the dissociation of adsorbed Rh(CH2CHCH2)3 into adsorbed Rh(CH2CHCH2)2(CH2CHCH) and H on CO-precovered Rh(111) (7.6 CO per nm²) (A = 1.57 nm²) was studied in harmonic transition-state theory on optB88-vdW//rev-vdW-DF2 (remark: the same calculation in rev-vdW-DF2 missed its lab check on clean surfaces' barriers; any barrier to entering the layer is left out; may be too fast, as any rise to the separated fragments isn't counted), where its log10 of the reaction probability per collision from the gas (300 °C, if the layer doesn't block it) equals 0.0.
HCOOH* → CHOH* + O* on acac-precovered Mo(321) (1.8 acac/nm²) (1.67 nm² cell, acac: acetylacetonate) was studied in harmonic transition-state theory on rev-vdW-DF2 (remark: this method missed its lab check on clean surfaces' barriers; the layer has a lower arrangement that the search missed; any barrier to entering the layer is left out), where its log10 of the reaction probability per collision from the gas (300 °C, if the layer doesn't block it) equals 0.0.